Calculated properties

PBE+D3 run on In₄TeSe₂S (P3m1) finished: calculated Eg^dir = 0.246 eV